B31 MnP(001), P-terminated, with Mn beneath
functional: DFT (r2SCAN)
workfunction: 5.18 eV

Zr2Ni7 [C2/m], (001) surface, ending in 2 Ni over Zr
functional: DFT (r2SCAN)
workfunction: 4.87 eV

YGaS₃ [Ama2], Ni substitutional on Ga
functional: r2SCAN+rVV10 with HSE06 band edges
E_ZPL (electron capture, initial charge 0): 1.71 eV
structural relaxation energy after a defect of charge 0 captures an electron: 0.52 eV
average phonon energy for electron capture in charge state 0: 35 meV
lower bound on the electron–phonon coupling strength (Huang–Rhys S) for electron capture at defect charge 0: 14.9
classical nonradiative multiphonon (NMP) barrier for electron capture in charge state 0: 0.69 eV
luminescence band maximum for radiative capture of an electron by the defect with charge 0: 1.19 eV

1T-HfS2 [P-3m1], V on Hf's site, in the growth that favours it most
functional: r2SCAN+rVV10 with HSE06 band edges
midgap formation energy: 0.65 eV

AlB2-type YB₂, B and Y on each other's sites, charge: 0
functional: DFT (r2SCAN)
remark: ends as another defect, in which an exchanged atom lies far from the site that it was given
antisite pair formation energy (nearby sites): 9.96 eV

AgTa2F12 [P-1], (001) surface, ending in F over F and TaF
functional: r2SCAN+rVV10
cleavage energy Ecl: 17.1 meV/Å^2
isotropic surface stress f (tensile positive): 0.0 N/m

VₓTi₁₋ₓO₂ (x = 0.5) [Pnma], random alloy
functional: r2SCAN+U
volume: 11.1 Å³/atom

AgₓCu₁₋ₓAlO₂ (x = 0.367) [R3̄m], random alloy
functional: DFT (r2SCAN)
ΔE_mix: 12.6 meV atom⁻¹
alloy interaction parameter: 0.217 eV per shared site
calculated density: 5.60 g/cm³
relative volume of mixing ΔV_mix/V_Vegard: -0.1 %

ZnSnSb0.208P1.792 [I-42d], random alloy
functional: r2SCAN+rVV10
mean separation between nearest-neighbor zinc and antimony atoms: 2.59 Å
mean separation between nearest-neighbor zinc and phosphorus atoms: 2.38 Å
mean separation between nearest-neighbor tin and antimony atoms: 2.74 Å
mean separation between nearest-neighbor tin and phosphorus atoms: 2.53 Å

Ag₃PS₄ [Pmn2₁], Ni substitutional on Ag, crystallographic site 4b, atomic coordinates (0.22, 0.3, 0.45)
functional: DD-RSH-CAM
(1+/0) charge transition level above the VBM: 2.03 eV
(1+/0) charge transition level below the CBM: 0.64 eV

ordered GeSe₀.₇₅S₀.₂₅(100) [Pmn2₁], Ge₂SeS-terminated, with Ge₂Se₂ beneath, from the bulk band edges
functional: DFT (r2SCAN)
VBM depth below vacuum: 4.57 eV

Sr₂ZnRuO₆(001) [C2/m], O-terminated, with Sr beneath
functional: DFT (r2SCAN)
workfunction: 4.44 eV